First-principles data

At the r²SCAN+SOC level, YScCo4B4 [P4/mmm] shows a density of states within about 0.4 eV of the Fermi level of 0.407 states/eV per atom.
At the PBE level, a neutral Ge interstitial in SnGe3 [R3m] (28-atom cell) (remark: doubtful) shows a density of states within about 0.4 eV of the Fermi level of 0.257 states/eV per atom.
According to r²SCAN, Sc substituting for Hf (site 2 of 3) in Hf2VC3 [P2/m] (12.5% Sc) has a density of states within about 0.4 eV of the Fermi level of 0.296 states/eV per atom.
According to PBEsol, As substituting for Ge (next to 3 Ge and 1 Si) in Ge3Si2C [P3m1] (1 in 12) has a density of states within about 0.4 eV of the Fermi level of 0.146 states/eV per atom.
According to PBEsol, Hf incorporated on the Ti sublattice in TiMoN2 [P-3m1] (substitution level 1/9) has a density of states within about 0.4 eV of the Fermi level of 0.340 states/eV per atom.
At the r²SCAN level, a neutral Rh-site vacancy in Ru3Rh [P-6m2] (36-atom supercell) shows a density of states within about 0.4 eV of the Fermi level of 0.904 states/eV per atom.
According to PBEsol, a neutral Ti-site vacancy in ordered Zr0.25Ti0.75N [Pm-3m] (32-atom supercell) has a density of states within about 0.4 eV of the Fermi level of 0.407 states/eV per atom.
According to MS2, Ti incorporated on the Nb sublattice (next to 12 Co and 4 Nb) in ordered Ta0.25Nb0.75Co2 [P-4m2] (substitution level 1/6) has a density of states within about 0.4 eV of the Fermi level of 1.263 states/eV per atom.
According to r²SCAN, a neutral La-on-Pd antisite defect in LaPd2Ge2 [I4/mmm] (25-atom supercell) has a density of states within about 0.4 eV of the Fermi level of 0.430 states/eV per atom.
At the PBEsol level, Hf2TiNbO8 [I-4m2] (remark: doubtful) shows a density of states within about 0.4 eV of the Fermi level of 0.369 states/eV per atom and a spin polarisation near the Fermi level of 27.64 %.
According to r²SCAN+SOC, Hf2CN [P-1] has a density of states within about 0.4 eV of the Fermi level of 0.212 states/eV per atom.
According to PBEsol, CaF2-type cobalt disilicide has a density of states within about 0.4 eV of the Fermi level of 0.351 states/eV per atom.
According to rev-vdW-DF2, a neutral Ti-site vacancy (site 2 of 5) in ordered TiSi0.75Ge0.25 [P2/m] (32-atom supercell) has a density of states within about 0.4 eV of the Fermi level of 0.655 states/eV per atom.
At the PBEsol level, RhCuAl6 [P4/mmm] (remark: doubtful) shows a density of states within about 0.4 eV of the Fermi level of 0.401 states/eV per atom.
According to PBEsol, Sb substituting for Bi in RbFe2Bi2 [I4/mmm] (10% Sb) has a density of states within about 0.4 eV of the Fermi level of 0.529 states/eV per atom, a spin polarisation near the Fermi level of 1.37 %, a net spin moment of the cell of 21.88 μB and a largest spin moment on one atom of 2.231 μB.
At the LAK level, a neutral C-site vacancy (4-fold site) in InAl3C3 [P-6m2] (28-atom supercell) shows a density of states within about 0.4 eV of the Fermi level of 0.155 states/eV per atom.
At the PBE+D3(BJ) level, a neutral B-site vacancy in LiB2C4 [Cmmm] (28-atom supercell) shows a density of states within about 0.4 eV of the Fermi level of 0.117 states/eV per atom.
According to PBEsol, Hf3Ta3BC5 [Cm] has a density of states within about 0.4 eV of the Fermi level of 0.270 states/eV per atom.
At the optB86b-vdW level, NbW3S5Se3 [Cm] (remark: doubtful) shows a density of states within about 0.4 eV of the Fermi level of 0.257 states/eV per atom.
At the r²SCAN+rVV10 level, a neutral Zr-site vacancy (site 1 of 4) in HfZr4C2N3 [Cm] (30-atom supercell) shows a density of states within about 0.4 eV of the Fermi level of 0.207 states/eV per atom.
According to PBE, ordered YAl0.5In2.5 [I4/mmm] has a density of states within about 0.4 eV of the Fermi level of 0.424 states/eV per atom, a shear modulus (Hill average) of 26.15 GPa, a Young's modulus (Hill average) of 67.86 GPa, a highest zone-centre vibration of the computed cell of 195.8 cm⁻¹, an energy of mixing from YAl3 and YIn3 in the Pm-3m structure of 29.43 meV/atom and a Poisson's ratio (Hill average) of 0.297.
At the PBEsol level, a neutral C vacancy (next to 3 Si and 1 V) in VSiC2 [P63mc] (32-atom cell) shows a density of states within about 0.4 eV of the Fermi level of 0.553 states/eV per atom.
According to PBE+D3(BJ), As substituting for Te in Hf3Se4Te2 [P-3m1] (1 in 8) has a density of states within about 0.4 eV of the Fermi level of 0.216 states/eV per atom.
At the PBEsol level, a neutral Au interstitial in L12 PtAu3 [Pm-3m] (32-atom cell) (remark: doubtful) shows a density of states within about 0.4 eV of the Fermi level of 0.413 states/eV per atom.
At the PBE level, Hf4C3N [P4/mmm] ((001) biaxial strain, ε∥ = +1.6%) shows a density of states within about 0.4 eV of the Fermi level of 0.194 states/eV per atom.
According to r²SCAN, As incorporated on the S sublattice (site 2 of 3) in TaMoS3Se [P3m1] (16.7% As doping) (remark: doubtful) has a density of states within about 0.4 eV of the Fermi level of 0.522 states/eV per atom.
At the WC level, delta′-niobium(III) nitride [P63/mmc] shows a density of states within about 0.4 eV of the Fermi level of 0.209 states/eV per atom.
According to PBEsol, Ta substituting for Nb in Ti2Nb2CN3 [I4/mmm] (1 in 8) has a density of states within about 0.4 eV of the Fermi level of 0.430 states/eV per atom.
At the r²SCAN level, Sn3CdSeTe3 [Pmmm] shows a density of states within about 0.4 eV of the Fermi level of 0.136 states/eV per atom.
According to PBE, Cu incorporated on the Ag sublattice (site 4 of 4) in Ag9In2Sn [P2/m] (substitution level 1/18) has a density of states within about 0.4 eV of the Fermi level of 0.289 states/eV per atom.
According to PBE, the (11-20) surface of SrPtAs [P63/mmc] (8.6 Å film) has a density of states within about 0.4 eV of the Fermi level of 0.683 states/eV per atom.
According to PBE, As substituting for Ge (8-fold site) in Co3Ge2 [P-6m2] (1 in 12) has a density of states within about 0.4 eV of the Fermi level of 1.036 states/eV per atom, a spin polarisation near the Fermi level of -43.06 %, a net spin moment of the cell of 13.35 μB and a largest spin moment on one atom of 0.962 μB.